Calculated properties

Crystal & Symmetry & Case & Method & Theoretical bandgap energy [eV] & observed \\
\hline
triclinic Cd2Hg4Se3S3 & P1 & +2% (010) biaxial strain & HSE06 hybrid DFT & 0.5 & - \\
calcite-type GaBO3 & R-3c & - & LAK & 5.3 & - \\
trigonal ZnO & P3m1 & +2.4% (0001) biaxial strain & HSE06 hybrid DFT & 2.4 & unstrained ZnO (hexagonal (C6v)): band gap 3.44 eV (single crystal, direct) \\
cubic LiLuNiSi & F-43m & - & HSE06 hybrid DFT & 0.8 & - \\
rhombohedral SrPdCuZn & R3m & in the SrNiCuZn lattice & HSE06 hybrid DFT & 0.0 & - \\
monoclinic ScSb3Se4TeS & Pm & - & r2SCAN0 & 1.4 & - \\
tetragonal ordered Rb0.5K0.5HI2 & I422 & uniaxial strain ∥ [100]: -1.5% & r2SCAN meta-GGA & 4.2 & - \\
trigonal SnY4S7 & P-3m1 & - & M06-HF & 6.0 & - \\
galena (PbS) & Fm-3m & +0.5% biaxial strain in the (110) plane & r2SCAN meta-GGA & 0.7 & unstrained PbS (Fm-3m): band gap 0.4 eV (bulk) \\
Co5Al3 & P3m1 & - & PBEsol+DMFT & 0.0 & - \\
SrCa3Po4 & Pm-3m & - & DFT (PBEsol) & 1.3 & - \\
CaPd2Sn2 & I4/mmm & - & HSE06 hybrid DFT & 0.0 & - \\